Calculated properties

Al3B2Sb3As2 in R3m was studied in DFT (PBEsol), where its heat of formation equals 0.19 eV atom⁻¹.
Within PET-OMat-S (machine-learned potential), tetragonal MgY2Ni4Ge3 in P-4m2, tetragonal is found to have a bulk elastic modulus of 109 GPa.